Calculated properties

## orthorhombic ordered In₀.₂₅Ga₀.₂₅Al₀.₅Sb (space group No. 25), pressure: 4 GPa
GGA-PBEsol results
longest Sb–neighbour distance in the first coordination sphere: 2.748 Å
volume change: -6.551 %

## NbRu3O8 (space group R-3), -3.6% uniaxial strain along [1-100]
GGA-PBE results
V/N: 9.9 Å³ per atom

## FeCl$_{3}$, 2D sheet
DFT-LDA results
remark: not the ground state
valence band maximum below the vacuum level: 7.31 eV

## Ti$_{2}$HfCN$_{2}$ (space group P3m1, trigonal), +2.4% (0001) biaxial strain
PET-OMat-S (machine-learned potential) results
V/N: 10.9 Å³ per atom